Sr2Au6Al3 (R-3c); r²SCAN; volume per atom: 21 A^3/atom